SiC (No. 216), hydrostatic pressure fixed at 4 GPa
functional: GGA-PBEsol
a: 4.334 angstrom
measured: SiC (3C, F-43m) at ambient pressure: a = 4.36 Å (300 K)

perovskite SrTiO₃:Ba (4 Ba_Sr per 8 f.u.), one quasi-random cell, (110) film at -2% biaxial strain, space group Ama2, pseudocubic axes a ≤ b
functional: LDA
remark: not checked against measurements; for one orientation of the dopants
a: 3.891 angstrom
b: 3.891 angstrom
lattice constant c: 3.823 angstrom
formula unit volume Vfu: 57.83 Å3
average M–X–M angle between connected octahedra: 175.7 deg
largest deviation of α, β or γ from 90°: 2.0 deg

polar orthorhombic (Pca21) HfO₂ with Ca on 3.12% of the cation sites and W on 3.12% of the cation sites, zero external stress, random alloy modelled by one Hf₃₀CaWO₆₄ SQS
functional: r²SCAN+rVV10
remark: not checked against measurements
lattice constant a: 5.236 angstrom
lattice parameter b: 5.022 angstrom
c: 5.051 angstrom

Pd2In (Pnma)
functional: RPBE
a: 5.7823 angstrom
b: 4.3023 angstrom
lattice constant c: 8.4587 angstrom

AlN:Be,Zr (12.5 and 12.5 cat%, respectively), layered hexagonal structure with the layers fixed flat, zero external stress, random alloy modelled by one Al₃₆Be₆Zr₆N₄₈ SQS
functional: r²SCAN
remark: not checked against measurements
lattice constant a: 3.311 angstrom
c: 4.305 angstrom

Be/Sn co-doped rocksalt AlN with 25% Be and 25% Sn on the cation sites, zero external stress, random alloy modelled by one Al₂₄Be₁₂Sn₁₂N₄₈ SQS
functional: r²SCAN
remark: not checked against measurements
lattice constant a: 4.224 angstrom

sphalerite-type GaN with Ca and Nb occupying 25% and 12.5% of the cation sublattice, respectively, zero external stress, random alloy modelled by one Ga₃₀Ca₁₂Nb₆N₄₈ SQS
functional: r²SCAN+rVV10
remark: not checked against measurements
lattice constant a: 4.713 angstrom

rock salt AlN with As on 4.17% of the anion sites, Al₄₈N₄₆As₂ cell at its equilibrium lattice parameters
functional: r²SCAN
remark: not checked against measurements
lattice constant a: 4.107 angstrom

layered hexagonal (held flat) GaN with Be on 16.7% of the cation sites and Ge on 16.7% of the cation sites, stress-free, one quasi-random Ga32Be8Ge8N48 cell
functional: r²SCAN
remark: not checked against measurements
lattice constant a: 3.203 angstrom
c: 4.846 angstrom

sphalerite-type Al₀.₇₅Sc₀.₂₅N with Mg and Hf occupying 8.33% and 8.33% of the cation sublattice, respectively, zero external stress, random alloy modelled by one Al₂₈Sc₁₂Hf₄Mg₄N₄₈ SQS
functional: r²SCAN
remark: not checked against measurements
lattice constant a: 4.572 angstrom

Ca and Hf co-doped wurtzite Al₀.₆₇Sc₀.₃₃N (4.17% and 4.17% of cation sites, respectively), zero external stress, random alloy modelled by one Al₂₈Sc₁₆Hf₂Ca₂N₄₈ SQS
functional: HSE
remark: not checked against measurements
lattice constant a: 3.316 angstrom
c: 5.019 angstrom

Mg/V co-doped rocksalt AlN with 8.33% Mg and 4.17% V on the cation sites, zero external stress, random alloy modelled by one Al₄₂Mg₄V₂N₄₈ SQS
functional: LDA
remark: not checked against measurements
lattice constant a: 4.038 angstrom

Sn-doped zinc-blende ZnO (2.08% of cation sites) with 2.08% compensating cation vacancies, zero external stress, random alloy modelled by one Zn₄₆SnO₄₈ SQS
functional: LDA
remark: not checked against measurements
lattice constant a: 4.501 angstrom

Be/Si co-doped rocksalt AlN with 4.17% Be and 4.17% Si on the cation sites, zero external stress, random alloy modelled by one Al₄₄Be₂Si₂N₄₈ SQS
functional: LDA
remark: not checked against measurements
lattice constant a: 3.998 angstrom

Sr and Si co-doped wurtzite GaN (25% and 25% of cation sites, respectively), zero external stress, random alloy modelled by one Ga₂₄Sr₁₂Si₁₂N₄₈ SQS
functional: GGA-PBEsol
remark: not checked against measurements
lattice constant a: 3.343 angstrom
c: 5.266 angstrom

ZnS (No. 186), hexagonal wurtzite
functional: RPBE
a: 3.896 angstrom
lattice constant c: 6.382 angstrom

Ba-site co-substituted BaTiO₃ perovskite (1 La + 1 Na, 8-f.u. cell), most favorable arrangement found, cell and ions relaxed, space group Cm (No. 8), referred to pseudo-cubic axes a ≤ b ≤ c
functional: r²SCAN+rVV10
remark: not checked against measurements
a: 3.955 angstrom
b: 3.978 angstrom
lattice constant c: 3.978 angstrom
formula unit volume Vfu: 62.59 Å3
average M–X–M angle between connected octahedra: 172.5 deg
largest deviation of α, β or γ from 90°: 0.2 deg

perovskite BaTiO3 with 2 Gd for Ba and 1 Ba vacancy in 8 formula units, lowest arrangement found, stress-free, space group P4mm, pseudocubic axes a ≤ b ≤ c
functional: r²SCAN+rVV10
remark: not checked against measurements; functionals give different forms of the perovskite cell
a: 3.872 angstrom
b: 3.872 angstrom
lattice constant c: 4.193 angstrom
formula unit volume Vfu: 62.87 Å3
average M–X–M angle between connected octahedra: 161.6 deg

Ti-doped zinc-blende Zn₀.₆₇Mg₀.₃₃O (4.17% of cation sites) with 4.17% compensating cation vacancies, zero external stress, random alloy modelled by one Zn₂₈Mg₁₆Ti₂O₄₈ SQS
functional: r²SCAN+rVV10
remark: not checked against measurements
lattice constant a: 4.556 angstrom

YCoSi₂ (No. 63)
functional: r²SCAN
a: 4.0245 angstrom
b: 16.1672 angstrom
lattice constant c: 3.9589 angstrom

AlN in the layered hexagonal phase constrained flat, with anion-site O at 6.25% and compensating cation vacancies at 2.08% of cation sites, clamped to the wurtzite phase's (0001) plane at +1% biaxial strain, Al47N45O3 cell
functional: r²SCAN+rVV10
remark: not checked against measurements
lattice constant a: 3.135 angstrom
c: 4.327 angstrom

a (001) superlattice of perovskite CaTiO3 and CaHfO3, 1 and 1 cation planes in turn, stress-free, space group P21, pseudocubic axes a ≤ b
functional: LDA
remark: not checked against measurements
a: 3.850 angstrom
b: 3.863 angstrom
lattice constant c: 3.856 angstrom
formula unit volume Vfu: 57.31 Å3
average M–X–M angle between connected octahedra: 148.5 deg
largest deviation of α, β or γ from 90°: 1.8 deg

perovskite SrHfO3 with 1 Bi for Sr and 1 Na for Sr in 8 formula units, lowest arrangement found, stress-free, space group Pm, pseudocubic axes a ≤ b ≤ c
functional: LDA
remark: not checked against measurements; functionals give different space groups
a: 4.022 angstrom
b: 4.026 angstrom
lattice constant c: 4.026 angstrom
formula unit volume Vfu: 65.17 Å3
average M–X–M angle between connected octahedra: 153.6 deg
largest deviation of α, β or γ from 90°: 0.8 deg

defective BaZrO₃ (perovskite, 8 f.u. cell, 1 Zr vacancy + 2 O vacancies), cell relaxed to zero stress, most favorable configuration found, in space group Pm, pseudocubic coordinate system with a ≤ b ≤ c
functional: GGA-PBEsol
remark: not checked against measurements; its symmetry isn't settled
a: 4.147 angstrom
b: 4.152 angstrom
lattice constant c: 4.214 angstrom
formula unit volume Vfu: 72.56 Å3
average M–X–M angle between connected octahedra: 167.4 deg
largest deviation of α, β or γ from 90°: 0.4 deg